HSE06-D3(BJ)//r²SCAN+rVV10 gives the etch step (*O)2SiF2 + HCl(g) → (*O)SiClF2 + *OH (HCl breaking the Si-O back bond; once the site has reacted with 1 HF) on amorphous SiO₂ surface with 4.1 fluorine atoms per square nanometer (at the silicon atom that originally has 1.56 and 1.57 Å Si-F bonds and 1.60 and 1.60 Å Si-O bonds, losing the 1.60 Å bond, 1.45 nm² per cell) (remark: r2SCAN+rVV10 missed its lab check on barriers; one patch of a glass that a learned potential made; one site of one small amorphous model; the surface is metastable, as it has a lower form) an activation barrier (from the adsorbed state) of 1.36 eV, a transition-state energy (relative to the separated reactants) of 1.10 eV, a reverse barrier of 0.96 eV and an overall barrier (largest rise from any state to a later one) of 1.36 eV.